Formula & Symmetry & Theory & Modulus of rigidity [GPa] & Young's modulus E [GPa] \\
\hline
Zn2CdTeBr4 & I-4m2, No. 119 & r2SCAN & 7 & 18 \\